Calculated properties

With PBEsol, we obtain for a 2D slab of VSSe (with the lattice vectors of MoSSe) a WF of 5.68 eV. With r²SCAN, we obtain for a 2D slab of ReSeS (remark: doubtful) a WF of 4.30 eV. Calculations on a 2D slab of NbS₂ (with the lattice vectors of VS₂) with PBEsol yield a WF of 6.06 eV. Calculations on a 2D slab of NiSBr with rSCAN yield a WF of 5.43 eV. With r²SCAN, we obtain for a 2D slab of MoVS₃Te (+2.4% equibiaxial in-plane strain) (remark: doubtful) a WF of 6.00 eV. With r²SCAN, we obtain for a 2D slab of HfZrTaS₆ (+3% equibiaxial in-plane strain) a WF of 5.25 eV. With LDA, we obtain for a 2D slab of TiOCl (+2.4% equibiaxial in-plane strain) a WF of 5.42 eV. With r²SCAN, we obtain for a 2D slab of NbSSe (-1% equibiaxial in-plane strain) (remark: doubtful) a WF of 5.73 eV. With PBEsol, we obtain for a 2D slab of Nb₃SnSe₂S₆ (+1.5% equibiaxial in-plane strain) a WF of 5.39 eV. With rev-vdW-DF2, we obtain for a 2D slab of MnSiS₃ (remark: doubtful) a WF of 4.78 eV. With r²SCAN, we obtain for a 2D slab of MoSSe (with the lattice vectors of GeSSe) (remark: doubtful) a WF of 5.46 eV. Calculations on a 2D slab of FeCoO₄ with rSCAN yield a WF of 7.74 eV.